Calculations on ZnHg3S4 in P-43m with r²SCAN yield a formation energy referenced to the F-43m phases of ZnS and HgS of 11.89 meV per atom.